* TaN (P-6m2), K dissolved, rich limits from the elemental reference phases or the onset of spontaneous vacancy formation, neglecting secondary compound phases: DFT-r2SCAN (remark: this method missed its lab check; a structure wasn't relaxed in its final electronic state; this route is in doubt) equilibrium activation energy for diffusion by the Ta vacancy mechanism, relative to its most stable site (Ta-rich limit) 6.57 eV, activation energy for Ta-vacancy-mediated diffusion at equilibrium under N-rich conditions, referenced to the most stable site 3.91 eV